| formula | symmetry | case | theory | maximum first-shell bond length around boron [Å] | perpendicular strain ε_⊥ along the (010) normal [%] |
|---|---|---|---|---|---|
| AlB2N3 | Cmc21 | -0.8% biaxial strain in the (010) plane | DFT-r2SCAN | 1.631 | 0.384 |